Simulation summary

SiO2 glass, one N2 molecule, passing through a ring of 8 Si and 8 O at one periodic cell's bottleneck, centred 2.04 Å from the nearest atom of the undisturbed structure, closest contact 2.59 Å between N of the gas and O of the glass by r2SCAN on r2SCAN+rVV10 geometries (remark: not checked against measurements; a learned potential made the glass) -> barrier to permeation (highest point of the easiest path through the glass, relative to the free gas) 1.17 eV, barrier to diffusion (highest point of the easiest path through the glass, relative to the lowest site) 1.27 eV